## MgHgSe2 in I-42d
G0W0 with spin-orbit coupling results
calculated band gap: 1.87 eV

## BaGa(BO<sub>3</sub>)F<sub>2</sub> in P6<sub>3</sub>/m, #176, (0001) facet
r2SCAN+rVV10 results
surface energy: 0.78 J/m²

## Sr<sub>10</sub>O(PO<sub>4</sub>)<sub>6</sub> in P3, #143
r2SCAN+U, scaled to measurement results
energy of Mn²⁺'s emission from r2SCAN+U: 2.23 eV

## Y<sub>3</sub>GaN<sub>2</sub> in P6<sub>3</sub>/mmc, #194, (10-10) facet
r²SCAN results
remark: on (10−10), nearest to Y
transition-state energy for splitting H2 in r2SCAN: 0.00 eV

## Mg2FeAlTi2(PO4)6 in R3
r2SCAN+U results
formation energy: -2.78 eV per atom

## ZrTa<sub>2</sub>C<sub>3</sub> in Immm, #71
r²SCAN results
formation energy: -0.82 eV per atom

## K<sub>2</sub>CdO<sub>2</sub> in Pbcn, #60
r2SCANh results
calculated band gap: 2.57 eV

## Ti<sub>3</sub>C<sub>2</sub> in P-3m1, #164
r²SCAN results
formation energy: -0.85 eV per atom

## Ca4ZrTi3Ge4O20 in P-1
HSE06 results
calculated band gap: 4.64 eV

## ordered InSb<sub>0.5</sub>P<sub>0.5</sub> in I-42d, #122
HSE06 results
calculated least direct gap: 0.75 eV
calculated band gap with spin-orbit coupling: 0.63 eV

## LiTaTeO6 in R3
r2SCAN+rVV10 results
volume: 11.2 Å³ per atom

## TiNbC<sub>2</sub> in P4/mmm, #123
r²SCAN results
magnetic moment: 0.00 μB per atom